Calculations on Cl adsorbed on clean Au(100), coverage 17.8 nm⁻² (1.34 nm² surface cell) with r²SCAN+rVV10 (remark: a lower structure may exist; a rebuilt layer, which a real surface needn't reach; from a provisional projection) yield an average back-bond ICOHP to Au before surface modification (bonds that stay intact, surface Au that receives 1 added Cl) of -0.67 eV and a mean ICOHP of the intact Au–Au back bonds after modification, for surface Au bonded to 1 added Cl of -0.78 eV.